DFT results

Si, substitutional cadmium (Cd(Si)), charge +1, spin 3/2, about Td symmetry, nucleus: Si with 3 Si at 2.33 Å and 1 Cd at 2.58 Å, 2.58 Å from the atom with the most spin, mean of 4 alike / PBEsol on HSE06 geometries / site spin magnetisation (Voronoi-cell integration): 0.218 electrons
baddeleyite-type HfO2, iron interstitial (Fe(i)), charge -1, spin 1/2, about C1 symmetry, nucleus: Fe with 4 O at 1.95 to 2.20 Å and 5 Hf at 2.55 to 2.74 Å, part of the defect and with the most spin / DD-PBE0 on HSE06 geometries / site spin magnetisation (Voronoi-cell integration): 1.535 electrons
4H-SiC (space group P63mc), chlorine incorporated on the carbon sublattice (Cl(C)), 4H polytype, charge +2, spin 1/2, on the hexagonal site of C, about Cs symmetry, nucleus: Si with 3 C at 1.83 Å, 1 Cl at 2.50 Å and 3 Si at 2.62 to 2.63 Å, with the most spin / DD-PBE0 on HSE06 geometries / site spin magnetisation (Voronoi-cell integration): 0.297 electrons